DFT results

crystal; space group; method; density [g/cm³]; energy above competing phases [meV/atom]; cohesive energy [eV/atom]
β-hafnium molybdate; #15; r²SCAN+rVV10; 5.92; -3; 6.34